We ran MEAM (force field) on Al3Pt2 (P-3m1, #164) (+1% uniaxial strain along [0001]) and found that its energy relative to the unstrained structure is 1.201 meV per atom and its axial stress under uniaxial loading (tensile positive) is 2.322 GPa. When graphite (C) (P63/mmc, #194) (+1.2% biaxial strain in the (0001) plane) is calculated with PBE+D2, the energy relative to the unstrained structure is 9.414 meV per atom and the avg. in-plane stress (+ = tension) is 14.26 GPa. We ran PET-OMAD-S (machine-learned potential) on cubic perovskite MgKF3 (+1.6% biaxial strain in the (001) plane) and found that its energy relative to the unstrained structure is 2.977 meV per atom and its avg. in-plane stress (+ = tension) is 2.265 GPa. We ran Tersoff (force field) on diamond-cubic Ge (+1.5% biaxial strain in the (001) plane, other dimensions held) and found that its energy relative to the unstrained structure is 5.611 meV per atom and its avg. in-plane stress (+ = tension) is 2.563 GPa.